Simulation summary

[DFT (PBEsol)] tetragonal GaAl₂As₂Sb [I4̄m2, tetragonal]: elastic constant C13 = 47.41 GPa, elastic constant C33 = 97.59 GPa, elastic constant C44 = 44.58 GPa, Hill-averaged Poisson ratio = 0.265, Vickers hardness (empirical model) = 5.377 GPa, polycrystalline longitudinal sound velocity = 5.033 km/s
[PBEsol+D3] tetragonal Cs₂HgSiSe₄ [I4̄2m, tetragonal]: E_f = -0.8 eV/atom
[DFT (PBEsol)] SiO2 [P6322], +0.8% uniaxial strain along [0001]: strain energy Es = 0.680 meV per atom, uniaxial stress σ (positive in tension) = 1.724 GPa
[DFT (PBEsol)] rhombohedral CdSe [R3m, rhombohedral], uniaxial strain ∥ [11̄00]: -1%: lowest q = 0 optical phonon frequency ν_opt (minus sign if imaginary) = 23.79 cm-1
[AM05+SOC] MgAgSn [F-43m]: cell volume per atom = 22 Å³ per atom
[HSEsol+SOC] monoclinic SnSiGe₄N₈ [Pm, monoclinic]: ΔE_mix vs. Pm SnSi₅N₈ and Pm SnGe₅N₈ = 20.18 meV per atom
[RS-DDH] Ba4Sn2SeS7 [P1] (remark: doubtful: the cells may differ in a second way, such as a distortion that only some of them made, so their differences needn't come from the stated change): calculated lowest direct band-gap energy E_dir = 3.624 eV
[PET-OMat-S+D3(BJ) (machine-learned potential)] trigonal MgCd₂Se₃ [P3m1, trigonal]: cell volume per atom = 28 Å³ per atom
[rMS-RPBEl] triclinic LiCuGa₂Se₃S [P1, triclinic]: reciprocal of the direction-averaged inverse hole effective mass = 0.547 m_e
[DD-r2SCANH] MgGaAlO4 [Imma], on the lattice of MgInAlO4: calculated lowest direct band-gap energy E_dir = 6.423 eV
[B3PW91] tetragonal Li₂RaGeSe₄ [I4̄2m, tetragonal], biaxial ε∥ = -0.8%, (001) plane: calculated energy band gap = 2.8 eV
[DFT-LDA] cubic CaZn₃O₄ [Pm3̄m, cubic]: calculated energy band gap = 0.9 eV
[HSE06+BSE] monoclinic Ca₂V₂O₇ [C2/m, monoclinic]: electron–hole binding energy of the lowest direct excitonic state = 2.259 eV, optical gap (lowest bright exciton) = 3.116 eV, refractive index at 589 nm including excitonic effects = 1.985
[HSE06 hybrid DFT] BeZnPb2N4 [I-4]: calculated energy band gap = 0.4 eV
[r2SCAN+D3(BJ)-ATM] tetragonal LiGaSe₂ [I4̄2d, tetragonal]: average electron effective mass = 0.28 m_e
[vdW-DF2] tetragonal V₂AgPd₅ [I4/mmm, tetragonal] (remark: not the ground state): magnetization M = 0.5 μB per atom
[BEEF-vdW] tetragonal HfS [I4₁md, tetragonal], biaxial ε∥ = -1%, (001) plane: strain energy Es = 3.455 meV per atom, mean in-plane stress σ∥ (positive = tensile) = -3.145 GPa
[DFT (PBEsol)] tetragonal CdHgTe₂ [I4̄2d, tetragonal] (remark: without LO-TO splitting): maximum zone-center phonon frequency (no LO-TO splitting) = 151 cm-1
[DFT-LDA] rhombohedral Sr₂HgI₄ [R3̄m, rhombohedral]: lowest q = 0 optical phonon frequency ν_opt (minus sign if imaginary) = 23.60 cm-1
[PET-MAD-S 1.6 (machine-learned potential)] orthorhombic GaIn₂P₃ [Imm2, orthorhombic]: average κL at 300 K = 39.75 W/(m·K), directionally averaged lattice thermal conductivity at 300 K without isotope scattering = 40.50 W/(m·K)
[r2SCAN+SOC] hexagonal Ba₂Zn₂SiSn [P6̄m2, hexagonal]: cell volume per atom = 29 Å³ per atom
[HISS+SOC] cubic Ba₂SrCa [F4̄3m, cubic]: calculated energy band gap = 0.0 eV
[r2SCAN meta-GGA] Mg3CdCu2 [P4/mmm]: density of states within about 0.2 eV of the Fermi energy = 0.271 states/eV per atom, ħω_p (directional average) = 8.249 eV, in-plane Drude plasma frequency = 8.232 eV, ħω_p,c = 8.285 eV, product of resistivity and electron mean free path, averaged over directions = 9.381 10⁻¹⁶ Ω m², basal-plane ρλ = 9.427 10⁻¹⁶ Ω m²
[SOGGA] monoclinic Sc₄PAsBiSb [P2/m, monoclinic]: E_f = -1.1 eV/atom